First-principles data

When CuNiV4O12 (copper nickel vanadium oxide) (space group C2) is calculated with derived from displacements and Berry phases for the dielectric response (r2SCAN+U), the frequency of the softest polar mode is 122 cm-1.
We ran derived from displacements and Berry phases for the dielectric response (r2SCAN+U) on zircon-type TbCrO4 and found that its frequency of the softest polar mode is 113 cm-1.
When Li2NiMn(PO4)2 (space group Pmc21) is calculated with derived from displacements and Berry phases for the dielectric response (r2SCAN+U), the frequency of the softest polar mode is 143 cm-1.
We ran derived from displacements and Berry phases for the dielectric response (r2SCAN) on K4MnO4 (potassium manganese oxide) (space group P-1) and found that its frequency of the softest polar mode is 82 cm-1.
When MgV2O5 (magnesium vanadium oxide) (space group Cmcm) is calculated with derived from displacements and Berry phases for the dielectric response (r2SCAN+U), the frequency of the softest polar mode is 115 cm-1.
When Ba2La4CuPtO10 (space group Cmmm) is calculated with derived from displacements and Berry phases for the dielectric response (r2SCAN+U), the frequency of the softest polar mode is 75 cm-1.
We ran derived from displacements and Berry phases for the dielectric response (r2SCAN+U) on ErVO3 (space group Pnma) and found that its frequency of the softest polar mode is 130 cm-1.
We ran derived from displacements and Berry phases for the dielectric response (r2SCAN+U) on zircon GdVO4 and found that its frequency of the softest polar mode is 172 cm-1.